First-principles data

Formula  Symmetry  Case  Theory  Result
Hf2Zn2Ga  Cmmm  (110) surface, 12.0 Å film  GGA-PBEsol  surface energy 2.22 J/m2
Ta4NbC4  I4/m, no. 87  -  r²SCAN  density of states within about 0.2 eV of the Fermi level 0.323 states/eV per atom
TaVMn2Ir2Al2  P-4m2  neutral Ir-on-V antisite, 32-atom cell, from the pure elements  GGA-PBEsol  defect formation energy 1.63 eV
Mg2PdSn2(001) slab  I4_1/amd, no. 141  19.6 Å thick film  r2SCAN+D3(BJ)-ATM  density of states within about 0.2 eV of the Fermi level 0.312 states/eV per atom